According to r2SCAN, a dilute Ru solute in Hf5MoN6 (C2/m) has a heat of solution of Ru of 0.66 eV, a heat of solution of Ru at saturation of 0.69 eV and a change of volume by one atom of Ru of 3.0 Å³. According to r2SCAN, Ru at infinite dilution in ScZr6N8 (scandium zirconium nitride) (Fm-3m, no. 225) has a heat of solution of Ru of 0.84 eV, a heat of solution of Ru at saturation of 0.90 eV and a change of volume by one atom of Ru of -4.2 Å³. At the r2SCAN level, Ru at infinite dilution in C49 ZrSi2 shows a heat of solution of Ru of 0.76 eV, a heat of solution of Ru at saturation of 2.46 eV and a change of volume by one atom of Ru of -5.5 Å³. At the r2SCAN level, Ru at infinite dilution in Ti4AlC3 (titanium aluminum carbide) (P63/mmc, no. 194) shows a heat of solution of Ru of 0.23 eV, a heat of solution of Ru at saturation of 1.99 eV and a change of volume by one atom of Ru of -5.3 Å³. At the r2SCAN level, a dilute Ru solute in beta-WB (Cmcm) shows a heat of solution of Ru of 0.20 eV, a heat of solution of Ru at saturation of 0.54 eV and a change of volume by one atom of Ru of -0.9 Å³. At the r2SCAN level, Ru at infinite dilution in orthorhombic SnAg3 shows a heat of solution of Ru of 0.86 eV, a heat of solution of Ru at saturation of 1.42 eV, a change of volume by one atom of Ru of -5.2 Å³ and a binding energy of Ru with a vacancy of 0.21 eV.